Relaxed structures from a DFT study of iPrOH adsorbed on fluorinated monoclinic ZrO2(-111), with 18.0 F per nm²

They can include metastable forms and reference structures, such as a clean host or a free molecule. Learned potentials proposed many of the starting structures, and made any amorphous part.

A slab (C3F48H8O49Zr36), relaxed in r2SCAN+rVV10 with the first 48 atoms held:
144
Lattice="11.9703 0 0 -4.9808 11.1149 0 0 0 32" pbc="T T F"
F 9.416 1.998 5.005
F 3.769 5.708 5.004
F -1.879 9.416 5
F 6.556 1.361 5.582
F 0.907 5.067 5.582
F 7.224 8.771 5.582
F 2.499 2.95 5.812
F 8.819 6.657 5.812
F 3.168 10.36 5.813
F -0.054 2.424 5.918
F 6.268 6.127 5.92
F 0.618 9.832 5.919
F 1.662 0.015 6.116
F 7.983 3.722 6.116
F 2.332 7.427 6.116
F 10.669 0.321 6.457
F 5.018 4.027 6.457
F -0.633 7.733 6.457
Zr 9.733 2.516 6.792
Zr 4.082 6.221 6.792
Zr -1.568 9.925 6.79
O 4.276 0.652 6.855
O -1.375 4.358 6.854
O 4.945 8.062 6.856
Zr 6.382 0.217 7.083
Zr 0.731 3.923 7.081
Zr 7.05 7.628 7.082
Zr 3.832 2.529 7.253
Zr -1.818 6.235 7.253
Zr 4.502 9.94 7.253
F 8.421 0.907 7.529
F 2.77 4.612 7.528
F -2.88 8.319 7.529
Zr 0.495 0.382 7.725
Zr 6.815 4.087 7.724
Zr 1.165 7.793 7.724
F 1.828 2.098 7.913
F 8.149 5.802 7.914
F 2.499 9.507 7.915
O 5.924 2.207 7.965
O 0.273 5.912 7.965
O 6.593 9.617 7.966
O -0.662 2.122 8.224
O 5.658 5.827 8.225
O 0.008 9.533 8.225
O 8.57 3.279 8.473
O 2.92 6.984 8.473
O -2.73 10.69 8.473
O 3.852 2.957 9.203
O -1.795 6.677 9.19
O 4.519 10.374 9.216
O 1.009 3.945 9.515
O 7.319 7.66 9.518
O 6.671 0.248 9.55
O 0.221 0.291 9.845
O 6.55 3.988 9.841
O 0.895 7.702 9.841
Zr 5.543 2.027 10.149
Zr -0.087 5.724 10.122
Zr 6.213 9.443 10.166
O 4.248 0.464 10.31
Zr -0.279 2.366 10.333
O -1.406 4.17 10.288
Zr 6.034 6.07 10.317
O 4.921 7.868 10.325
Zr 0.399 9.785 10.352
Zr 8.618 3.545 10.518
O 4.066 5.44 10.534
Zr 2.952 7.239 10.539
Zr -2.691 10.949 10.544
O 9.719 1.738 10.567
O -1.564 9.149 10.578
Zr -2.873 7.592 10.732
Zr 8.456 0.148 10.796
Zr 2.793 3.878 10.764
O 1.787 1.903 11.028
O 8.096 5.617 11.017
O 2.457 9.307 11.054
O 7.327 1.959 11.411
O 1.662 5.657 11.373
O -3.968 9.375 11.368
O 4.506 2.953 11.705
O -1.186 6.617 11.666
O 5.136 10.317 11.75
O -0.233 2.685 12.383
O 6.041 6.263 12.392
O 0.463 10.119 12.413
O 8.935 3.783 12.645
O 3.3 7.425 12.634
O 2.638 0.076 12.674
O 2.393 3.7 12.908
O -3.247 7.392 12.876
F 0.805 7.545 12.937
F 0.167 0.122 12.976
O 3.074 11.078 12.988
Zr 1.497 1.832 13.121
Zr 7.817 5.535 13.121
F 6.483 3.781 13.217
Zr 2.183 9.204 13.159
F -0.113 5.005 13.353
F 6.301 8.64 13.368
F 5.554 1.397 13.499
Zr 7.705 1.998 13.608
Zr -1.182 7.07 13.613
Zr 4.423 3.391 13.728
O 9.751 1.579 13.797
Zr 1.932 5.729 13.754
Zr -3.632 9.388 13.77
Zr 5.228 10.777 13.787
O -1.519 8.971 13.909
O 3.999 5.306 14.023
Zr -1.401 3.42 14.106
Zr 4.915 7.089 14.063
Zr -0.715 10.836 14.127
F 4.048 9.139 14.303
F 3.225 1.846 14.437
F -2.363 5.551 14.414
F 0.303 2.144 14.744
F 6.706 5.983 14.75
F 1.055 9.649 14.779
F 2.612 7.281 14.918
F 8.479 3.39 14.968
F -2.778 10.789 15.027
F 0.136 6.673 15.064
F 6.753 10.238 15.052
F 7.308 1.125 15.302
F 1.757 4.569 15.261
F -3.655 8.178 15.261
F 5.345 3.213 15.4
O 9.522 0.011 15.89
F 4.595 0.202 15.925
F -1.066 3.873 15.909
F 5.128 7.508 15.909
H 8.679 0.505 15.961
H 3.026 9.114 16.861
H 5.446 9.587 16.893
C 4.752 10.383 17.154
C 3.428 9.808 17.599
H 11.287 0.639 17.737
H 2.696 10.6 17.78
C 10.361 0.227 18.138
H 9.68 1.05 18.367
H 3.568 9.258 18.531
H 5.608 10.818 19.067

A slab (C3F48H8O49Zr36), relaxed in r2SCAN+rVV10 with the first 48 atoms held:
144
Lattice="11.9703 0 0 -4.9808 11.1149 0 0 0 32" pbc="T T F"
F 9.416 1.998 5.005
F 3.769 5.708 5.004
F -1.879 9.416 5
F 6.556 1.361 5.582
F 0.907 5.067 5.582
F 7.224 8.771 5.582
F 2.499 2.95 5.812
F 8.819 6.657 5.812
F 3.168 10.36 5.813
F -0.054 2.424 5.918
F 6.268 6.127 5.92
F 0.618 9.832 5.919
F 1.662 0.015 6.116
F 7.983 3.722 6.116
F 2.332 7.427 6.116
F 10.669 0.321 6.457
F 5.018 4.027 6.457
F -0.633 7.733 6.457
Zr 9.733 2.516 6.792
Zr 4.082 6.221 6.792
Zr -1.568 9.925 6.79
O 4.276 0.652 6.855
O -1.375 4.358 6.854
O 4.945 8.062 6.856
Zr 6.382 0.217 7.083
Zr 0.731 3.923 7.081
Zr 7.05 7.628 7.082
Zr 3.832 2.529 7.253
Zr -1.818 6.235 7.253
Zr 4.502 9.94 7.253
F 8.421 0.907 7.529
F 2.77 4.612 7.528
F -2.88 8.319 7.529
Zr 0.495 0.382 7.725
Zr 6.815 4.087 7.724
Zr 1.165 7.793 7.724
F 1.828 2.098 7.913
F 8.149 5.802 7.914
F 2.499 9.507 7.915
O 5.924 2.207 7.965
O 0.273 5.912 7.965
O 6.593 9.617 7.966
O -0.662 2.122 8.224
O 5.658 5.827 8.225
O 0.008 9.533 8.225
O 8.57 3.279 8.473
O 2.92 6.984 8.473
O -2.73 10.69 8.473
O 3.849 2.964 9.216
O -1.798 6.662 9.203
O 4.525 10.381 9.191
O 6.65 0.25 9.518
O 7.329 7.65 9.516
O 1.02 3.953 9.55
O 0.225 0.292 9.842
O 6.541 3.996 9.845
O 0.899 7.693 9.84
Zr -0.107 5.732 10.149
Zr 6.233 9.428 10.123
Zr 5.544 2.033 10.166
O 4.252 0.459 10.325
O -1.403 4.169 10.309
Zr 6.041 6.071 10.333
O 4.914 7.875 10.289
Zr 0.384 9.775 10.318
Zr -0.271 2.375 10.351
Zr 8.609 3.539 10.544
Zr 2.968 7.251 10.518
O -1.585 9.145 10.535
Zr -2.699 10.944 10.539
O 9.736 1.739 10.578
O 4.069 5.443 10.568
Zr 8.428 0.182 10.732
Zr 2.805 3.854 10.795
Zr -2.858 7.583 10.764
O 8.106 5.608 11.028
O 2.445 9.322 11.018
O 1.787 1.898 11.053
O 7.332 1.965 11.369
O 1.676 5.665 11.411
O -3.989 9.361 11.373
O -1.145 6.657 11.704
O 5.134 10.323 11.667
O 4.466 2.908 11.75
O -0.208 2.709 12.412
O 6.086 6.389 12.384
O 0.391 9.969 12.393
O 2.629 0.016 12.634
O 3.284 7.489 12.645
O 8.958 3.78 12.673
F 0.135 0.135 12.938
O -3.258 7.405 12.909
O 3.073 11.097 12.877
O 2.404 3.669 12.987
F 6.486 3.827 12.977
Zr 7.817 5.537 13.121
Zr 2.166 9.241 13.122
Zr 1.513 1.794 13.157
F 0.833 7.486 13.217
F 5.63 1.231 13.368
F 6.206 8.71 13.354
F -0.097 5.101 13.498
Zr 2.054 5.703 13.607
Zr 5.138 10.775 13.614
Zr -1.228 7.095 13.728
Zr 7.668 1.978 13.77
Zr 4.557 3.366 13.788
O 4.1 5.284 13.797
Zr -3.718 9.433 13.754
O 9.781 1.561 13.91
O -1.651 9.01 14.022
Zr -1.385 3.426 14.127
Zr 4.919 7.124 14.106
Zr -0.736 10.795 14.065
F 3.375 1.73 14.303
F -2.426 5.55 14.437
F 3.957 9.256 14.414
F 6.622 5.849 14.744
F 0.386 2.238 14.778
F 1.054 9.688 14.751
F -3.034 10.982 14.921
F 8.521 3.379 15.027
F 2.829 7.095 14.969
F 6.082 2.829 15.053
F 6.457 10.378 15.064
F 7.645 0.768 15.262
F 1.657 4.83 15.301
F 8.077 8.273 15.26
F -0.306 6.917 15.4
F 4.462 0.105 15.909
O 3.869 3.716 15.89
F -1.055 3.906 15.925
F 5.255 7.58 15.908
H 3.026 4.21 15.96
H 2.363 1.705 16.878
H 4.78 2.188 16.903
C 4.084 2.983 17.159
C 2.763 2.405 17.61
H 5.635 4.363 17.731
H 2.027 3.195 17.787
C 4.71 3.951 18.135
H 4.027 4.774 18.36
H 2.906 1.863 18.545
H 4.94 3.434 19.068

A slab (C3F48H8O49Zr36), relaxed in r2SCAN+rVV10 with the first 48 atoms held:
144
Lattice="11.9703 0 0 -4.9808 11.1149 0 0 0 32" pbc="T T F"
F 9.416 1.998 5.005
F 3.769 5.708 5.004
F -1.879 9.416 5
F 6.556 1.361 5.582
F 0.907 5.067 5.582
F 7.224 8.771 5.582
F 2.499 2.95 5.812
F 8.819 6.657 5.812
F 3.168 10.36 5.813
F -0.054 2.424 5.918
F 6.268 6.127 5.92
F 0.618 9.832 5.919
F 1.662 0.015 6.116
F 7.983 3.722 6.116
F 2.332 7.427 6.116
F 10.669 0.321 6.457
F 5.018 4.027 6.457
F -0.633 7.733 6.457
Zr 9.733 2.516 6.792
Zr 4.082 6.221 6.792
Zr -1.568 9.925 6.79
O 4.276 0.652 6.855
O -1.375 4.358 6.854
O 4.945 8.062 6.856
Zr 6.382 0.217 7.083
Zr 0.731 3.923 7.081
Zr 7.05 7.628 7.082
Zr 3.832 2.529 7.253
Zr -1.818 6.235 7.253
Zr 4.502 9.94 7.253
F 8.421 0.907 7.529
F 2.77 4.612 7.528
F -2.88 8.319 7.529
Zr 0.495 0.382 7.725
Zr 6.815 4.087 7.724
Zr 1.165 7.793 7.724
F 1.828 2.098 7.913
F 8.149 5.802 7.914
F 2.499 9.507 7.915
O 5.924 2.207 7.965
O 0.273 5.912 7.965
O 6.593 9.617 7.966
O -0.662 2.122 8.224
O 5.658 5.827 8.225
O 0.008 9.533 8.225
O 8.57 3.279 8.473
O 2.92 6.984 8.473
O -2.73 10.69 8.473
O 3.855 2.971 9.19
O -1.801 6.669 9.216
O 4.522 10.367 9.203
O 6.66 0.24 9.515
O 0.999 3.955 9.518
O 7.34 7.658 9.551
O 0.229 0.283 9.841
O 6.545 3.997 9.841
O 0.89 7.701 9.844
Zr 5.563 2.019 10.122
Zr 6.212 9.437 10.15
Zr -0.107 5.738 10.166
O 4.244 0.465 10.289
Zr -0.286 2.365 10.317
O -1.399 4.164 10.325
O 4.917 7.874 10.31
Zr 0.391 9.776 10.333
Zr 6.049 6.08 10.351
O 9.716 1.735 10.534
Zr 8.602 3.534 10.539
Zr 2.959 7.244 10.544
Zr -2.682 10.955 10.518
O 4.086 5.444 10.578
O -1.582 9.148 10.567
Zr 2.777 3.887 10.732
Zr 8.443 0.173 10.764
Zr -2.845 7.559 10.796
O 1.776 1.912 11.017
O 2.456 9.313 11.028
O 8.107 5.602 11.054
O 7.312 1.951 11.373
O 1.682 5.67 11.368
O -3.974 9.37 11.411
O 4.464 2.913 11.666
O 5.175 10.363 11.705
O -1.185 6.612 11.751
O -0.28 2.558 12.392
O 6.112 6.414 12.412
O 0.436 10.094 12.383
O 2.614 0.079 12.645
O 8.949 3.72 12.634
O 3.307 7.486 12.673
O 2.403 3.687 12.876
F 6.454 3.839 12.937
O 3.062 11.11 12.909
O -3.247 7.373 12.988
F 0.836 7.532 12.977
Zr 1.496 1.831 13.121
Zr 2.166 9.242 13.121
F 0.163 0.076 13.219
Zr 7.832 5.499 13.158
F 5.536 1.3 13.354
F -0.019 4.935 13.367
F 6.222 8.807 13.498
Zr 4.468 3.365 13.613
Zr -3.596 9.408 13.607
Zr 5.092 10.801 13.729
Zr 7.582 2.024 13.754
Zr 2.017 5.683 13.77
Zr -1.093 7.072 13.788
O -1.55 8.989 13.796
O 4.13 5.266 13.91
O 9.649 1.601 14.023
Zr -1.406 3.385 14.064
Zr 4.934 7.131 14.126
Zr -0.732 10.829 14.107
F -2.273 5.434 14.302
F 3.287 1.846 14.414
F 3.894 9.255 14.437
F 0.385 2.279 14.75
F 0.972 9.555 14.744
F 6.705 5.944 14.778
F 8.262 3.576 14.918
F 2.87 7.085 15.027
F -2.821 10.799 14.969
F 5.785 2.968 15.064
F 0.431 6.533 15.053
F 7.406 0.865 15.26
F 1.994 4.473 15.262
F 7.975 8.537 15.302
F 6.012 10.623 15.402
F 4.584 0.169 15.909
F -1.192 3.805 15.909
O -1.783 7.42 15.89
F 5.263 7.611 15.925
H -2.626 7.915 15.96
H 8.681 5.398 16.856
H -0.874 5.892 16.904
C -1.576 6.682 17.158
C 9.071 6.098 17.595
H 8.332 6.885 17.767
H -0.038 8.067 17.752
C -0.965 7.649 18.145
H -1.654 8.467 18.365
H 9.208 5.553 18.53
H -0.742 7.129 19.078
